Computed values

When Cd₅HgSe₄Te₂ (P3m1) is calculated with HSE, the theoretical lowest direct band-gap energy E_dir is 0.555 eV and the direction-averaged hole mass m_h (harmonic mean) is 0.235 m₀.
When zinc silicate (I4̄2d) is calculated with DD-r2SCANH, the theoretical lowest direct band-gap energy E_dir is 6.491 eV. Measurements on Zn2SiO4 (willemite, R-3) find a band gap of 5.4 eV.